The (100) surface of Ni7Al in I4/mmm (7.0 Å film) was studied in HSE06 (remark: doubtful: the cells may be in different spin or electronic states, so their differences needn't come from the stated change), where its magnetic moment equals 0.63 μB per atom.

Within optB88-vdW, monoclinic Ba2AlSnAs in P21/m, #11 is found to have a volume of 36.0 Å³ per atom.

Within SevenNet-0 (machine-learned potential), TiRuCoAl in F-43m is found to have a formation energy of -0.75 eV per atom.

Within r²SCAN, the (10-10) hexagonal CsVI3 surface in P63/mmc, #194 (film 6.9 angstroms in thickness) (remark: not the ground state) is found to have a computed band gap of 1.65 eV.